DFT results

## Bi₂Ir₂O₇ (bismuth iridate) (space group Fd-3m)
LDA results
electronic DOS in a window of about ±0.4 eV centered on the Fermi energy: 0.326 states/eV per atom

## Cu₁₀AlIn (space group P-62m), +2% biaxial strain in the (0001) plane
r2SCAN results
electronic DOS in a window of about ±0.4 eV centered on the Fermi energy: 0.278 states/eV per atom
E(ε) − E(0): 7.774 meV per atom
average in-plane stress (tensile positive): 5.119 GPa